DFT results

Crystal & Symmetry & Case & Theory & DOS within ~0.4 eV of E_F [states/eV per atom] \\
\hline
theta-Al2Cu & - & Ir_Cu defect, doped with 25% iridium & r2SCAN+SOC & 0.355 \\
β-LaYbS3 & - & Sr_La defect, substituted fraction x = 1/6 & HISS & 0.555 \\
PtNi2B & Cmcm & - & HSE06 & 0.360 \\
Y10In3Sn3 & P-62m & - & r2SCAN & 0.719 \\